ZrSi7C5Ge3 (space group Pm) by PET-OMat-S (machine-learned potential) -> softest optical mode frequency at q = 0 (negative if unstable) 84.15 1/cm
2H delafossite copper(I) aluminate by PET-MAD-S 1.6 (machine-learned potential) -> softest optical mode frequency at q = 0 (negative if unstable) 84.34 1/cm
RuAl (ruthenium monoaluminide) (space group P-6m2), on the lattice of AgAl by PET-OMat-S (machine-learned potential) -> softest optical mode frequency at q = 0 (negative if unstable) 146.2 1/cm
VTa (space group Cmmm) by PBE -> softest optical mode frequency at q = 0 (negative if unstable) 123.7 1/cm
Ca4SnBi (space group P4mm) by PET-MAD-S 1.6 (machine-learned potential) -> softest optical mode frequency at q = 0 (negative if unstable) 58.81 1/cm
SbVC2, 2D sheet by optB88-vdW -> softest optical mode frequency at q = 0 (negative if unstable) 103.2 1/cm
PtGeSb2TeSe4 (space group Cm) by PET-OMat-S (machine-learned potential) -> softest optical mode frequency at q = 0 (negative if unstable) -72.46 1/cm
TiAl3-type TaGa3 by PBEsol -> softest optical mode frequency at q = 0 (negative if unstable) 84.85 1/cm
PdFeTe2Se2 (space group P2/m) by PET-OMat-S (machine-learned potential) (remark: doubtful: it relaxed to a cell whose proportions differ from the given one's by over 8%) -> softest optical mode frequency at q = 0 (negative if unstable) 80.25 1/cm
ordered CoGe0.25Si0.75 (space group R3), at 3 GPa by PBE -> softest optical mode frequency at q = 0 (negative if unstable) 179.1 1/cm
MgZr2P3Cl (space group P4/mmm) by PBEsol -> softest optical mode frequency at q = 0 (negative if unstable) 57.78 1/cm
RhIrO4 (space group Cmmm), at 16 GPa by PBEsol -> softest optical mode frequency at q = 0 (negative if unstable) 114.8 1/cm
Ta3VS10 (space group Pmm2) by PET-MAD-S 1.6 (machine-learned potential) -> softest optical mode frequency at q = 0 (negative if unstable) -248.8 1/cm
BiCuSeO (space group P4/nmm), at 8 GPa by LDA -> softest optical mode frequency at q = 0 (negative if unstable) 66.81 1/cm
SiGe (space group Pmma) by LDA -> softest optical mode frequency at q = 0 (negative if unstable) 101.2 1/cm
CaCdZnS3 (space group P3m1), +1% biaxial strain in the (0001) plane by PBE -> softest optical mode frequency at q = 0 (negative if unstable) 35.52 1/cm, mean clamped-ion dielectric constant 5.253, long-wavelength refractive index n_∞ averaged over polarisation directions 2.292
TiRuIrAl (space group P4mm) by PBE -> softest optical mode frequency at q = 0 (negative if unstable) 138.1 1/cm
wurtzite gallium monoarsenide (space group P63mc), +2.4% uniaxial strain along [0001] by PBEsol -> softest optical mode frequency at q = 0 (negative if unstable) 59.41 1/cm
ordered TiSi0.5Ge0.5 (space group P2/m), -1.2% uniaxial strain along [100] by PET-OMat-S (machine-learned potential) -> softest optical mode frequency at q = 0 (negative if unstable) 93.78 1/cm
WC-type tantalum(IV) carbide by LDA -> softest optical mode frequency at q = 0 (negative if unstable) 512.6 1/cm
MgCdGa4O8 (space group F-43m) by PBEsol -> softest optical mode frequency at q = 0 (negative if unstable) 129.5 1/cm
half-Heusler LuNiBi, -1.5% biaxial strain in the (001) plane by PBEsol -> softest optical mode frequency at q = 0 (negative if unstable) 129.0 1/cm
ordered In0.5Ga0.5S (space group P-6m2), +3% biaxial strain in the (0001) plane by MACE-MPA-0+D3(BJ) (machine-learned potential) -> softest optical mode frequency at q = 0 (negative if unstable) 23.84 1/cm
hcp rhenium (space group P63/mmc), +1.6% uniaxial strain along [1-100], other dimensions held by EAM (force field) -> softest optical mode frequency at q = 0 (negative if unstable) 126.6 1/cm
GaAl2As3 (space group I-4m2) by PBEsol -> softest optical mode frequency at q = 0 (negative if unstable) 78.06 1/cm
ordered Ga0.75Al0.25As (space group I-42m), +1.5% biaxial strain in the (100) plane, other dimensions held by r2SCAN -> softest optical mode frequency at q = 0 (negative if unstable) 86.32 1/cm
NaSbOSe (space group R3m) by WC -> softest optical mode frequency at q = 0 (negative if unstable) 43.55 1/cm
PdCd3 (space group Pm-3m) by r²SCAN+rVV10 -> softest optical mode frequency at q = 0 (negative if unstable) 96.93 1/cm
ordered Ge0.25Si0.75 (space group P-4m2), +3.6% biaxial strain in the (100) plane, other dimensions held by r2SCAN -> softest optical mode frequency at q = 0 (negative if unstable) 143.2 1/cm
β-Sn3N4 (space group P63/m) by PBEsol -> softest optical mode frequency at q = 0 (negative if unstable) 32.20 1/cm
Ag2PdO2 (space group Immm) by PBE -> softest optical mode frequency at q = 0 (negative if unstable) 30.58 1/cm
AgW2O6 (space group Fm-3m) by PET-OMAD-S (machine-learned potential) -> softest optical mode frequency at q = 0 (negative if unstable) -36.22 1/cm